Computed values

r2SCAN+U predicts that Ca2 Cu3 O10 Ra2 Tl2 (space group Imm2) has a Cu spin moment magnitude (with SOC) of 0.54 μB.